Within DFT (r2SCAN), ordered Ta<sub>0.5</sub>Nb<sub>0.5</sub>Mo in Fm-3m, No. 225 is found to have a real part of the relative permittivity at 633 nm of -3.2 and an ε<sub>2</sub> at 633 nm of 18.